Simulation summary

HSE06 on r2SCAN geometries gives an O atom (bonded to 2 In, 1 Ga and 1 Zn; 3.58 Å from the defect) at an O vacancy holding two H (charge +2; as one H on metal and a hydroxyl; the missing O was bonded to 2 In and 2 Zn; nearest metals In at 1.9 Å, In at 2.1 Å, Zn at 2.4 Å, Zn at 3.1 Å and Ga at 3.6 Å) in low-density amorphous InGaZnO$_{4}$ (5.53 g/cm³) (remark: such values missed their lab check; a learned potential made the glass) a C_Q(¹⁷O) of 2.32 MHz.